First-principles data

According to ωB97M-V//ωB97X-D3(BJ), the gas-phase dissociative electron attachment e⁻ + SiH2(NHtBu)2 → SiH(NHtBu)2⁻ + H (remark: not checked against measurements) has a thermochemical reaction threshold ΔE(0 K) of 2.92 eV. At the HSE06 level, an interstitial Fe atom ($\mathrm{Fe_{i}}$) in 4H-silicon carbide (4H polytype, charge 0, spin 1, about C3v symmetry, nucleus: C with 4 Si at 1.81 to 1.96 Å and 1 Fe at 2.05 Å, 2.05 Å from the atom with the most spin, mean of 3 alike) shows an A(¹³C) principal value (smallest in magnitude) of 1.77 MHz, an A(¹³C) principal value (second largest in magnitude) of -2.04 MHz, an A(¹³C) principal value (largest in magnitude) of -4.16 MHz and a core-polarization correction to the ¹³C Fermi-contact hyperfine coupling of -0.58 MHz. At the rev-vdW-DF2//r²SCAN+rVV10 level, the reaction SiH3* + H* → SiH2* + H2(g) (elimination from an adsorbed fragment; the group's H leaves with the other site's H) at the two atoms of one dimer (Ge-SiH3 and Ge-H) on otherwise H-terminated Si(001)-(2×1) (2.36 nm² cell) (remark: not checked against measurements; the path's product lies well above the lowest) shows a ΔE to the non-interacting products (reaction energy) of 2.26 eV. At the ωB97X-D3(BJ) level, an intermediate of the gas-phase reaction Hf(CH3O)(MeCp)2(CH3) + Si(NH2)4 → Hf(MeCp)2(CH3)(NH2) + Si(NH2)3(OCH3) (singlet, with both the old and the new bonds; second reactant: a molecular model of an amino group; surface modeled: silicon nitride) shows a S − S(separated reactants) at 298 K and 1 bar of -222.6 J/(mol K) and a net charge of the first reactant fragment from Hirshfeld population analysis of 0.05 e.